Task: estimate the transition-state theory on rev-vdW-DF2//r2SCAN+rVV10 result for TiBr4 adsorbed on a full inhibitor layer of butanethiol (bound by BuSH → C4H9S* + ½ H2; 5.7 per nm²), less one molecule per cell, on bare ruthenium(0001) (supercell area of 1.57 nm²) (remark: not checked against measurements; it binds more strongly between the inhibitors; the adsorbed precursor is ionized, so this holds only at about one per cell; with estimated vibrations).
Answer: Ea(molecular desorption, 400 °C) in the Arrhenius rate law 0.69 eV, log10 k_des (k_des in s⁻¹) for desorption of the intact molecule at 250 °C 10.1, log10 k_des (k_des in s⁻¹) for desorption of the intact molecule at 400 °C 11.6 and log10 k_des (k_des in s⁻¹) for desorption of the intact molecule at 550 °C 12.6

Task: estimate the transition-state theory on optB88-vdW//r2SCAN+rVV10 result for the reaction Si-H* + GeCl4 → Si-Cl* + GeHCl3 on Si(110), with one H on each top Si atom (1.25 nm² cell, gas at 10 Pa) (remark: not checked against measurements).
Answer: log10[k_des(product) (s⁻¹)] at 250 °C 12.9

Q: What does ωB97M-V//r2SCAN+rVV10 give for the reaction O-H* + SiMe2(C2H4CF3)(NMe2) → O-SiMe2(C2H4CF3)* + HNMe2 (SiMe2(C2H4CF3)(NMe2) = (dimethylamino)dimethyl(3,3,3-trifluoropropyl)silane) on amorphous HfO2 with 6.7 OH/nm² (supercell area of 1.19 nm²) (remark: not checked against measurements; one patch of a glass that a learned potential made)?
A: The ΔEr for non-interacting reactants going to non-interacting products is -1.44 eV.

Task: estimate the r2SCAN+rVV10 result for the reaction [C6H6N]* + HfCpCl3 → Cl* + [C6H6N]Hf(C5H5)Cl2* (HfCpCl3 = trichloro(cyclopentadienyl)hafnium) at a full inhibitor layer of aniline (bound by aniline → C6H6N* + ½ H2; 2.7 per nm²) on bare tungsten(110) (supercell area of 1.48 nm²) (remark: an unconfirmed saddle).
Answer: Bader net atomic charge of the reacting W at the saddle point 0.18 e, Bader net atomic charge of the reacting N at the saddle point -1.26 e, Bader net atomic charge of the reacting Hf at the saddle point 2.29 e and Bader net atomic charge of the reacting Cl at the saddle point -0.70 e